Simulation summary

beta-SiC, Se_C center, defect charge of +2 | PBEsol (partly with r²SCAN force constants) + T-matrix (remark: not checked against measurements; the defect's scattering is probably a little low; a weak resonance can come from the cell's size) | phonon frequency at the scattering resonance: 4.9 THz